With r2SCAN+D4, we obtain for Y$_{2}$GeI$_{2}$ in R$\bar{3}$m a m$_{e}$* of 0.40 m_0. With r2SCAN+D4, we obtain for NbS$_{2}$Br$_{2}$ in C2/m a m$_{e}$* of 1.28 m_0. Calculations on CdGa2I2Br6 in P-3 with DFT (r2SCAN) yield a m$_{e}$* of 0.63 m_0. Calculations on NiCr2S4 in C2/m with r2SCAN+rVV10 yield a m$_{e}$* of 0.85 m_0.